According to hybrid DFT (HSE06), P at the S position in orthorhombic BaTeS$_3$ (Pnma) (Wyckoff position 8d at (0.12, 0.51, 0.84)) has a (+3/+2) level relative to the valence band maximum of 0.95 eV, a (+3/+2) level's depth below the conduction band minimum of 1.73 eV, a (+2/+1) level relative to the valence band maximum of 0.99 eV, a (+2/+1) level's depth below the conduction band minimum of 1.69 eV, a (+1/0) level relative to the valence band maximum of 1.25 eV and a (+1/0) level's depth below the conduction band minimum of 1.43 eV.
According to r2SCAN with HSE06 band edges, Tb on V's site in AlV3O9 (C2/c) (site 8f at 0.12 0.1 0.18) has a number of unpaired non-4f electrons (q = +2) of 2, a number of unpaired non-4f electrons (q = +1) of 1, a number of unpaired non-4f electrons (q = 0) of 0.00, a number of unpaired non-4f electrons (q = -1) of 1 and a number of unpaired non-4f electrons (q = -2) of 0.00.
According to DFT (r2SCAN), the dilute limit of Cu doping in delta-NbN (remark: it replaces Nb; with a chemical potential of -0.69 eV for the replaced atom) has a solution energy referenced to the solute's elemental chemical potential of 1.50 eV.
According to hybrid DFT (HSE06), N on Se's site in Ba3P2Se8 (P21/c) (site 4e at 0.12 0.55 0.15) (remark: further charges may be stable) has a (0/-1) level relative to the valence band maximum of 0.53 eV and a (0/-1) level's depth below the conduction band minimum of 1.50 eV.
At the r2SCAN+rVV10 with HSE06 band edges level, a Mg-on-Ag antisite defect in tetragonal AgMg$_2$InSe$_4$ (I$\bar{4}$2m) (at the defect's most favorable μ limit) shows a formation energy in the +1 charge state with the Fermi level at the valence band maximum of -1.08 eV and a formation energy in the 0 charge state with the Fermi level at the valence band maximum of 1.09 eV.
At the DFT (r2SCAN) level, a tetragonal CaAuZnSi$_2$(112) slab (I$\bar{4}$m2) (Si-terminated, with CaAuZn beneath) shows a mean in-plane tensile surface stress of 1.6 N/m.
According to hybrid DFT (HSE06), a monoclinic PdSiSe$_3$(20$\bar{1}$) slab (C2/m) (Se-terminated, with Pd beneath, from the bulk band edges) has an ionization energy of 6.14 eV.
At the DFT (r2SCAN) level, a CaCl2-type PtO$_2$(110) slab (O-terminated, with O and 2 Pt beneath) shows a vacuum work function of 7.03 eV.
According to hybrid DFT (HSE06), Mg on In's site in bixbyite In2O3 (Ia-3) (remark: the host may rearrange around Mg_In(+1)) has a total magnetization for charge state q = +1 of 2 Bohr magnetons.
According to hybrid DFT (HSE06), an orthorhombic FeB$_2$(100) slab (Pnma) (terminated by 2 B, with Fe beneath, from the bulk band edges) has an electron affinity χ of 4.57 eV.
According to r2SCAN with HSE06 band edges, vanadium at the Sc position in monoclinic ScGa$_7$N$_8$ (Cm) (remark: further charges may be stable) has a ZPL energy for hole capture by the +1 charge state of 1.70 eV, a lattice reorganization energy λ (h⁺ capture, initial q = +1) of 0.55 eV, a mean phonon energy E$_{ph}$ for capture of a hole by the +1 charge state of 81 meV, a lower bound on the Huang–Rhys factor S for hole capture in charge state +1 of 6.8, a classical barrier height E$_b$ for nonradiative h⁺ capture at q = +1 of 0.60 eV and a PL peak position for radiative hole capture by the +1 charge state of 1.15 eV.
According to r2SCAN+rVV10 with HSE06 band edges, N at the S position in orthorhombic ZrS$_3$ (Cmcm) (8g site at (0.2, 0.91, 0.25)) has a (+1/0) level relative to the valence band maximum of 0.14 eV, a (+1/0) level's depth below the conduction band minimum of 1.68 eV, a (0/-1) level relative to the valence band maximum of 1.09 eV and a (0/-1) level's depth below the conduction band minimum of 0.74 eV.